Calculated properties

orthorhombic Zn2BeO3 [Cmc21] by HSE06 => total magnetic moment per atom 0.0 μ_B/atom
rhombohedral CsSiBr3 [R3m] by r²SCAN+rVV10 => total magnetic moment per atom 0.0 μ_B/atom
trigonal Na9Ga25N25 [P3m1] by r2SCAN (remark: the magnetic order is undecided) => total magnetic moment per atom 0.0 μ_B/atom
beta-ZnMoO4 by r2SCAN => total magnetic moment per atom 0.0 μ_B/atom
Hg3HfCl6 [R-3] by HSE06+D3 => total magnetic moment per atom 0.0 μ_B/atom
rhombohedral BaCaTi2O6 [R3] by r2SCAN => total magnetic moment per atom 0.0 μ_B/atom
rhombohedral Cs2NaSbF6 [R3m] by r2SCAN => total magnetic moment per atom 0.0 μ_B/atom
hexagonal Li4Be3Si2 [P-6m2] by r2SCAN => total magnetic moment per atom 0.0 μ_B/atom
tetragonal TlPb2BiO4 [P4mm] by HSE06 => total magnetic moment per atom 0.0 μ_B/atom
PbBrCl3 [P21/c] by r²SCAN+rVV10 => total magnetic moment per atom 0.0 μ_B/atom
rhombohedral CsSnF3 [R3m] by r²SCAN+rVV10 => total magnetic moment per atom 0.0 μ_B/atom
Cu5AuS4 [P-4] by r2SCAN => total magnetic moment per atom 0.0 μ_B/atom
Pb2ZrTiO6 [R3m] by HSE06 => total magnetic moment per atom 0.0 μ_B/atom
rhombohedral Zn2ScNbO6 [R3] by r2SCAN => total magnetic moment per atom 0.0 μ_B/atom
hexagonal TmZn5 [P6/mmm] by r2SCAN (remark: 4f moments left out) => total magnetic moment per atom 0.0 μ_B/atom
rhombohedral Pb3GeS4 [R3m] by HSE06 => total magnetic moment per atom 0.0 μ_B/atom
monoclinic Li2PtSe3 [C2/m] by r²SCAN+rVV10 => total magnetic moment per atom 0.0 μ_B/atom
orthorhombic Ba3TiNb2O10 [Cmcm] by r2SCAN => total magnetic moment per atom 0.0 μ_B/atom
tetragonal HgGaBSe4 [I-4] by r2SCAN => total magnetic moment per atom 0.0 μ_B/atom
BaThO3 [P4/mbm] by r2SCAN => total magnetic moment per atom 0.0 μ_B/atom
stibiocolumbite (NbSbO4) by r²SCAN+rVV10 => total magnetic moment per atom 0.0 μ_B/atom
GaAlCl4 [P4/nbm] by r²SCAN+D4 => total magnetic moment per atom 0.0 μ_B/atom
rhombohedral Tl3CoF6 [R-3m] by r²SCAN+U => total magnetic moment per atom 0.0 μ_B/atom
orthorhombic Ca2Pb [Pnma] by r²SCAN+rVV10 => total magnetic moment per atom 0.0 μ_B/atom